{"formula": "cubic In2O3", "case": "pair made of Zn replacing In and interstitial F (Zn(In)–F(i)), charge -1, spin 1/2, on the In site with 6 O at a mean 2.18 Å, about C1 symmetry, nucleus: In with 6 O at 2.15 to 2.24 Å, 4.51 Å from the atom with the most spin", "xc": "HSE06", "remark": "the isotropic part lacks core polarization", "¹¹⁵In isotropic hyperfine constant [MHz]": -21.8, "b(¹¹⁵In) (A∥ = a + 2b) [MHz]": 1.44}